Within optB86b-vdW, Ru11TcO47Br (space group P1) is found to have an average volume per atom of 16 A^3/atom.
SrSiAs2 (space group I-42d) was studied in DFT (r2SCAN), where its shear modulus equals 21 GPa and its Young's modulus equals 55 GPa.
the NaBiS2(100) surface (space group I4_1/amd) was studied in DFT (r2SCAN), where its ionisation energy equals 4.9 eV.
Within DFT (r2SCAN), La3Ga3Ir2O12 (space group Ia-3d) is found to have a calculated density of 7.66 g/cm^3, a formation energy with respect to competing phases of 72 meV per atom and an E_coh of 5.80 eV atom⁻¹.